Within evGW0@PBEsol, cubic SnHg3S4 (space group P-43m, No. 215) is found to have a theoretical minimum vertical band gap of 1.555 eV. Within PBEsol+SOC, NiPd4In (space group Cmmm) is found to have a net spin moment of 0.12 μB per atom. Within MEAM (force field), tetragonal Fe4Co3 (space group I4/mmm, No. 139) is found to have a lowest zone-center optical phonon frequency (negative if imaginary) of 137.3 cm-1. Within DFT-PBEsol, rhombohedral NaCdCl3 (space group R-3, No. 148) is found to have a mass density of 3.287 g/cm³, an average nearest-neighbor distance ⟨dNN⟩ of 2.622 Å, an a-axis lattice constant of 6.750 Å, a c lattice constant of 18.57 Å and a mean distance between the chlorine site and the 4 closest atoms of 2.718 Å. Within DD-r2SCANH, Al2S3 (space group Pna21) is found to have a theoretical bandgap energy of 3.15 eV. Experiment gives Al2S3 (wurtzite) a band gap of 4.1 eV (298 K). Within vdW-DF, rhombohedral Li2CaMgI6 (space group R3, No. 146) (remark: doubtful) is found to have a CBM effective mass of 1.41 m_e. Within MACE-MPA-0+D3(BJ) (machine-learned potential), CO2-III (space group Cmce) (at 6 GPa) is found to have a lowest zone-center optical phonon frequency (negative if imaginary) of 111.8 cm-1. Within r2SCAN+D3(BJ), C8H2F4O4 (space group C2/m) (at 4.5 GPa) is found to have a theoretical minimum vertical band gap of 4.326 eV. Within r2SCAN+rVV10, monoclinic C6H8Cl2N2Pd (space group P2/c, No. 13) (+2% isotropic strain within the (010) plane) (remark: doubtful) is found to have a directionally averaged hole effective mass (harmonic mean) of 1.207 m_e. trigonal InGa4AlN6 (space group P3, No. 143) (uniaxially strained by -1.5% along [0001]) was studied in r2SCAN+D3(BJ), where its strain energy Es equals 2.714 meV atom⁻¹ and its uniaxial stress (+ tensile, − compressive) equals -4.741 GPa. In2SnI4 (space group C2/m) was studied in PET-OMat-S (machine-learned potential), where its GH equals 2.57 GPa, its isotropic Young's modulus in the Voigt–Reuss–Hill (VRH) scheme equals 7.03 GPa, its Voigt-Reuss-Hill Poisson ratio ν_VRH equals 0.369, its longitudinal wave velocity of the polycrystalline aggregate equals 1.689 km s⁻¹, its polycrystalline shear wave velocity equals 0.770 km s⁻¹ and its elastic-constant Debye temperature TD equals 71.67 K. tetragonal Sr2TeSe2 (space group I4/mmm, No. 139) (external pressure of 1 GPa) was studied in vdW-DF-cx, where its CBM effective mass equals 0.28 m_e. Within DFT-r2SCAN, rhombohedral ordered LaAl0.5In0.5O3 (space group R-3, No. 148) is found to have a theoretical minimum vertical band gap of 5.036 eV. orthorhombic ordered HfVSi0.5Ge0.5 (space group Cmmm, No. 65) was studied in BLYP (remark: doubtful: it includes the strain energy of another functional's geometry), where its ΔE relative to the Cmcm configuration equals -3.226 meV atom⁻¹. tetragonal ordered BaSn0.5Ge0.5O3 (space group P4/mmm, No. 123) was studied in DFT-PBEsol, where its lowest zone-center optical phonon frequency (negative if imaginary) equals 33.70 cm-1. Within DFT-HSE06, monoclinic ordered Cs2Se0.25S0.25Te0.5 (space group P2/m, No. 10) (lattice fixed to that of Rb8SeSTe2) is found to have a theoretical minimum vertical band gap of 2.825 eV.